DFT results

Crystal; Symmetry; Case; observed; Method; Remark; Result
orthorhombic ordered Na₀.₅Li₀.₅AlSe₂; C222₁; -; -; r²SCAN+rVV10; -; calculated band gap 3.18 eV
β-CdIn₂Se₄; I4̄; -; a = 5.81 Å (β, 300 K), density 5.54 g/cm³ (β); r2SCAN; -; "lattice constant a 5.943 Å; lattice constant c 11.66 Å; density 5.307 g/cm³; mean distance to the nearest neighbour 2.616 Å; mean distance from Se to its 3 nearest neighbours 2.628 Å"
orthorhombic ordered WS₀.₅Se₁.₅; Pmn2₁; neutral selenium vacancy (VSe) (site 3 of 3), 24-atom simulation cell, with respect to the elemental phases; -; optB88-vdW; doubtful: it includes the strain energy of another functional's geometry; formation energy 2.49 eV
TaWS2Te2; Cm; -; -; rev-vdW-DF2; -; density of states within about 0.2 eV of the Fermi level 0.683 states/eV per atom
cubic Ca₃Rh₄Sn₁₃; Pm3̄n; aluminum at the tin position (AlSn) (12-fold site), sublattice concentration 1/26; -; r2SCAN; -; "lattice constant a 9.745 Å; mean distance from the doped site to its 12 nearest neighbours 3.292 Å; change in volume per atom -0.381 %"
rhombohedral SnPbSSe; R3m; neutral antisite tin on the lead sublattice (SnPb), simulation box of 28 atoms; -; optB88-vdW; doubtful: the k-points may have missed a band edge, or a crossing of bands; calculated gap between filled and empty levels 0.142 eV
orthorhombic Ta₂NbSi₆; C222; (001) facet, 19.8 Å thick film; -; PBE; -; "mean distance to the nearest neighbour 2.591 Å; distance between the film's outermost nuclei 17.80 Å; shortest distance between two atoms 2.541 Å"
monoclinic GaAl₅As₆; Cm; lead at the aluminum position (PbAl) (site 4 of 5), 20% Pb-doped; -; LDA; -; calculated gap between filled and empty levels 0.000 eV